First-principles data

## Ag3Ba4Mg (No. 25)
DFT (PBEsol) results
total magnetic moment per atom: 0.0 μB per atom

## Ge2In6O9Pt (No. 225)
r2SCAN+rVV10 results
total magnetic moment per atom: 0.0 μB per atom

## HfOZr (No. 156)
DFT (r2SCAN) results
total magnetic moment per atom: 0.0 μB per atom

## LaZn5 (No. 191)
DFT (r2SCAN) results
total magnetic moment per atom: 0.0 μB per atom

## Sc16SnGe15O56 (R-3m)
DFT (r2SCAN) results
total magnetic moment per atom: 0.0 μB per atom

## Pr3BiO4Br4 (P4mm)
DFT (r2SCAN) results
remark: 4f moments left out
total magnetic moment per atom: 0.0 μB per atom

## Al20O48VY11 (No. 22)
DFT (r2SCAN) results
remark: the magnetic order is undecided
total magnetic moment per atom: 0.0 μB per atom

## YRh6Sb4 (P-6m2)
DFT (r2SCAN) results
total magnetic moment per atom: 0.0 μB per atom